We ran DFT (PBEsol) on the (11-20) surface of BaAlSnH (P3m1) (11.4 Å film) and found that its surface energy per unit area is 0.82 J m-2.
When Ti₆O (010) (#65) (4.1 Å film) is calculated with DFT (PBEsol), the surface energy per unit area is 2.62 J m-2.
When the (010) surface of CdHg2Te3 (Cc) (20.7 Å film) is calculated with hybrid DFT (HSE06) (remark: doubtful: it includes the strain energy of another functional's geometry), the surface energy per unit area is 0.19 J m-2.
When NaCsPH (112̄0) (#156) (15.2 Å film) is calculated with rMS-RPBEl (remark: doubtful: it includes the strain energy of another functional's geometry), the surface energy per unit area is 0.25 J m-2.
We ran hybrid DFT (HSE06) on the (110) surface of NbPdZn2 (P4/mmm) (8.1 Å film) (remark: doubtful: it includes the strain energy of another functional's geometry) and found that its surface energy per unit area is 1.67 J m-2.
When In₃Hf₂Mg (110) (#123) (8.8 Å film) is calculated with MACE-MPA-0 (machine-learned potential), the surface energy per unit area is 0.98 J m-2.
When a (001)-oriented surface of roterbärite (BiPdCuSe₃) (13.3 Å film) is calculated with DFT (r2SCAN), the surface energy per unit area is 0.25 J m-2.
When the (101) surface of Sr3Ga2O6 (I4/mmm) (3.8 Å film) is calculated with DFT (r2SCAN), the surface energy per unit area is 0.93 J m-2.